Si(111), with one H on each top Si atom, etch step (*Si)SiH2F + HCl(g) → *SiH + SiH2ClF(g) (HCl breaking the last Si-Si back bond), 1.15 nm² cell by transition-state theory on rev-vdW-DF2//r2SCAN+rVV10 (remark: r2SCAN+rVV10 missed its lab check on barriers) -> log10 of the rate of crossing the barrier in s⁻¹ (from the gas at 1 Torr, per free site, 25 °C) -14.2, log10 of the rate of crossing the barrier in s⁻¹ (from the gas at 1 Torr, per free site, 250 °C) -7.2, log10 of the rate of crossing the barrier in s⁻¹ (from the gas at 1 Torr, per free site, 600 °C) -3.3, log10 of the rate constant of crossing the barrier in s⁻¹ (from the adsorbed state, 25 °C) -7.9, log10 of the rate constant of crossing the barrier in s⁻¹ (from the adsorbed state, 250 °C) 0.3
SiO2(101) surface (α-cristobalite) bearing 4.9 OH/nm² as single silanols, reaction O-AlMe(OiPr)* + H2O → O-Al(OH)(OiPr)* + CH4 (co-reactant's ligand exchange; following O-H* + AlMe2(OiPr) → O-AlMe(OiPr)* + CH4; the grafted Al is bonded to one O and one OH of the surface), 1.63 nm² cell by transition-state theory on ωB97M-V//r2SCAN+rVV10 (remark: r2SCAN+rVV10 missed its lab check on barriers; a lower path may exist) -> log10 of the rate of crossing the barrier in s⁻¹ (from the gas at 1 Torr, per free site, 100 °C) -4.2, log10 of the rate of crossing the barrier in s⁻¹ (from the gas at 1 Torr, per free site, 200 °C) -2.9, log10 of the rate of crossing the barrier in s⁻¹ (from the gas at 1 Torr, per free site, 300 °C) -2.1, log10 of the rate of crossing the barrier in s⁻¹ (from the gas at 1 Torr, per free site, 400 °C) -1.4, log10 of the rate constant of crossing the barrier in s⁻¹ (from the adsorbed state, 100 °C) -3.1, log10 of the rate constant of crossing the barrier in s⁻¹ (from the adsorbed state, 200 °C) 0.4